| Formula | Case | Method | Remark | Result |
|---|---|---|---|---|
| Si(111) terminated with one H per outermost Si atom | etch step (*Si)SiH3 + HCl(g) → *SiH + SiH3Cl(g) (HCl breaking the last Si-Si back bond), 1.15 nm² cell | transition-state theory on ωB97M-V//r²SCAN+rVV10 | r2SCAN+rVV10 missed its lab check on barriers | log10 r (r in s⁻¹ per free site) from the gas phase at 1 Torr, 25 °C -21.4; log10 r (r in s⁻¹ per free site) from the gas phase at 1 Torr, 250 °C -11.2; log10 r (r in s⁻¹ per free site) from the gas phase at 1 Torr, 600 °C -5.7; log10 of the first-order rate constant in s⁻¹ for reaction of the adsorbed reactant at 25 °C -14.4 |
| α-cristobalite SiO2(101) surface with 4.9 single silanols/nm² | etch step (*O)3Si(CF3) + H2O(g) → (*O)2Si(CF3)(OH) + *OH (H2O breaking the Si-O back bond), 1.63 nm² cell | transition-state theory on HSE06-D3(BJ)//r²SCAN+rVV10 | r2SCAN+rVV10 missed its lab check on barriers; a higher saddle may lie on the way | log₁₀ of the barrier-crossing rate (s⁻¹ per free site) from the gas phase at 25 °C and 1 Torr -14.3; log₁₀ of the barrier-crossing rate (s⁻¹ per free site) from the gas phase at 250 °C and 1 Torr -7.4; log₁₀ of the barrier-crossing rate (s⁻¹ per free site) from the gas phase at 600 °C and 1 Torr -3.6; base-10 logarithm of the first-order rate constant in s⁻¹ for reaction of the adsorbed reactant at 25 °C -11.4; base-10 logarithm of the first-order rate constant in s⁻¹ for reaction of the adsorbed reactant at 250 °C -1.2; base-10 logarithm of the first-order rate constant in s⁻¹ for reaction of the adsorbed reactant at 600 °C 4.1 |
| β-Si3N4(0001) with 6.0 NH2 and 6.0 NH per nm² | etch step (*N)2(*NH)SiF + HF(g) → (*N)2SiF2···*NH2 (HF adding across the Si-N back bond (to *NH); biaxially strained by +2%), 1.56 nm² cell | transition-state theory on HSE06-D3(BJ)//r²SCAN+rVV10 | r2SCAN+rVV10 missed its lab check on barriers | log₁₀ of the barrier-crossing rate (s⁻¹ per free site) from the gas phase at 25 °C and 1 Torr -10.2; log₁₀ of the barrier-crossing rate (s⁻¹ per free site) from the gas phase at 250 °C and 1 Torr -4.9; log₁₀ of the barrier-crossing rate (s⁻¹ per free site) from the gas phase at 600 °C and 1 Torr -2.0; base-10 logarithm of the first-order rate constant in s⁻¹ for reaction of the adsorbed reactant at 25 °C -8.0; base-10 logarithm of the first-order rate constant in s⁻¹ for reaction of the adsorbed reactant at 250 °C 0.3; base-10 logarithm of the first-order rate constant in s⁻¹ for reaction of the adsorbed reactant at 600 °C 4.7 |
| Si0.5Ge0.5(100) (2×1) reconstruction with one F on each atom of the dimers | etch step (*Ge)2(*GeF)SiF + HF(g) → (*Ge)2SiF2 + *GeHF (HF breaking the Si-Ge dimer bond), at a site where one Si atom starts bonded to F at 1.59, Ge at 2.38, Ge at 2.39, Ge at 2.46 Å, 1.22 nm² cell | transition-state theory on rev-vdW-DF2//r²SCAN+rVV10 | r2SCAN+rVV10 missed its lab check on barriers; one random arrangement of the alloy | log10 r (r in s⁻¹ per free site) from the gas phase at 1 Torr, 25 °C -11.2; log10 r (r in s⁻¹ per free site) from the gas phase at 1 Torr, 250 °C -5.1; log10 r (r in s⁻¹ per free site) from the gas phase at 1 Torr, 600 °C -1.7; log10 of the first-order rate constant in s⁻¹ for reaction of the adsorbed reactant at 25 °C -6.3; log10 of the first-order rate constant in s⁻¹ for reaction of the adsorbed reactant at 250 °C 2.0; log10 of the first-order rate constant in s⁻¹ for reaction of the adsorbed reactant at 600 °C 6.4 |
| H-covered Ge(001)-2×1 | reaction GaCl3(g) + H* → GaCl2* + HCl(g) (exchange with a surface group; the two bonds swap partners) at a surface Ge atom, 2.56 nm² cell | transition-state theory on r²SCAN+rVV10 | not checked against measurements; a lower path may exist | log10 r (r in s⁻¹ per free site), from the gas phase at 1 Torr and 300 °C -0.7; log10 r (r in s⁻¹ per free site), from the gas phase at 1 Torr and 400 °C -0.2; log10 r (r in s⁻¹ per free site), from the gas phase at 1 Torr and 500 °C 0.1; log₁₀ of the first-order rate constant for reaction from the adsorbed state, in s⁻¹, at 300 °C 3.8; log₁₀ of the first-order rate constant for reaction from the adsorbed state, in s⁻¹, at 400 °C 5.2; log₁₀ of the first-order rate constant for reaction from the adsorbed state, in s⁻¹, at 500 °C 6.3 |
| Mo(110) with a half-monolayer (2×1) array of O adatoms in 3-fold hollow positions | reaction H2 → H* + H* (dissociative adsorption), 1.12 nm² cell | transition-state theory on RPBE//r²SCAN+rVV10 | r2SCAN+rVV10 missed its lab check on barriers | log10 r (r in s⁻¹ per free site), from the gas phase at 1 Torr and 100 °C 0.2; log10 r (r in s⁻¹ per free site), from the gas phase at 1 Torr and 200 °C 1.0; log10 r (r in s⁻¹ per free site), from the gas phase at 1 Torr and 300 °C 1.5; log10 r (r in s⁻¹ per free site), from the gas phase at 1 Torr and 400 °C 1.8 |